Ti5Co4Al (space group P4/mmm); EAM (force field) (remark: doubtful: it relaxed to a cell whose proportions differ from the given one's by over 8%; without LO-TO splitting); maximum zone-center phonon frequency (no LO-TO splitting) 299 1/cm
Rb2LiTiCl6 (space group P-3m1); PBEsol (remark: without LO-TO splitting); maximum zone-center phonon frequency (no LO-TO splitting) 392 1/cm
Mg2YAu2 (space group I4/mmm); PBEsol (remark: without LO-TO splitting); maximum zone-center phonon frequency (no LO-TO splitting) 334 1/cm
La2Ni2O5 (space group P4_2/m); MACE-MPA-0 (machine-learned potential) (remark: without LO-TO splitting); maximum zone-center phonon frequency (no LO-TO splitting) 533 1/cm
Mn5Si (space group P-62m); PET-OMat-S (machine-learned potential) (remark: without LO-TO splitting); maximum zone-center phonon frequency (no LO-TO splitting) 376 1/cm
LaBiO3 (space group P2_1/c); PBEsol (remark: without LO-TO splitting); maximum zone-center phonon frequency (no LO-TO splitting) 528 1/cm
La6RhCo2 (space group P-31m); PBEsol (remark: without LO-TO splitting); maximum zone-center phonon frequency (no LO-TO splitting) 152 1/cm
HfNiGe (space group P63mc); PET-OMat-S (machine-learned potential) (remark: without LO-TO splitting); maximum zone-center phonon frequency (no LO-TO splitting) 250 1/cm
ordered Rb0.2Na0.8I (space group C2/m); PBEsol (remark: without LO-TO splitting); maximum zone-center phonon frequency (no LO-TO splitting) 153 1/cm
Rb4KF5 (space group I4/m); SevenNet-0 (machine-learned potential) (remark: without LO-TO splitting); maximum zone-center phonon frequency (no LO-TO splitting) 187 1/cm
Au7CuAl2 (space group I4/mmm); PBEsol (remark: without LO-TO splitting); maximum zone-center phonon frequency (no LO-TO splitting) 317 1/cm
ordered Sn0.2Ge0.8 (space group I4_1/a); SevenNet-l3i5 (machine-learned potential) (remark: without LO-TO splitting); maximum zone-center phonon frequency (no LO-TO splitting) 225 1/cm
Sc4Ir2Si (space group R-3m); PBEsol (remark: without LO-TO splitting); maximum zone-center phonon frequency (no LO-TO splitting) 311 1/cm
LiBaBi (space group P4/nmm); PBEsol (remark: without LO-TO splitting); maximum zone-center phonon frequency (no LO-TO splitting) 324 1/cm
HfZrN2 (space group C2/m); SevenNet-0 (machine-learned potential) (remark: without LO-TO splitting); maximum zone-center phonon frequency (no LO-TO splitting) 625 1/cm
Hf3FeRh2 (space group P4/mmm); PET-OMat-S (machine-learned potential) (remark: without LO-TO splitting); maximum zone-center phonon frequency (no LO-TO splitting) 200 1/cm
WPt2Cu (space group P4/mmm); PET-MAD-S 1.6 (machine-learned potential) (remark: without LO-TO splitting); maximum zone-center phonon frequency (no LO-TO splitting) 211 1/cm
Ti7Rh (space group Immm); MACE-MPA-0 (machine-learned potential) (remark: without LO-TO splitting); maximum zone-center phonon frequency (no LO-TO splitting) 236 1/cm
SrCaAuAl (space group Amm2); PBEsol (remark: without LO-TO splitting); maximum zone-center phonon frequency (no LO-TO splitting) 260 1/cm
PdAuAl4 (space group P4/mmm); PBEsol (remark: without LO-TO splitting); maximum zone-center phonon frequency (no LO-TO splitting) 304 1/cm
Ti4TaFe5 (space group P4/mmm); PBEsol (remark: without LO-TO splitting); maximum zone-center phonon frequency (no LO-TO splitting) 377 1/cm
CoNiCu6 (space group P3m1); SevenNet-l3i5 (machine-learned potential) (remark: without LO-TO splitting); maximum zone-center phonon frequency (no LO-TO splitting) 275 1/cm
Cr2Al3 (space group P4_132); PBEsol (remark: without LO-TO splitting); maximum zone-center phonon frequency (no LO-TO splitting) 381 1/cm
ordered Li2S0.5Se0.5 (space group P4/mmm); PET-OMat-S+D3(BJ) (machine-learned potential) (remark: without LO-TO splitting); maximum zone-center phonon frequency (no LO-TO splitting) 501 1/cm